rev-vdW-DF2 run on HfTi2PtSe8 [P2/m], +3.6% shear strain between [100] and [010] finished: density of states within about 0.4 eV of the Fermi level = 0.364 states/eV per atom, energy relative to the unstrained cell = 3.274 meV/atom, shear stress = 1.282 GPa